Computed values

CrMn2GeS6 [R3], neutral interstitial Li atom (Li_i), 30-atom cell, from the pure elements | r2SCAN+rVV10 (remark: doubtful: it includes the strain energy of another functional's geometry) | energy of formation: -2.00 eV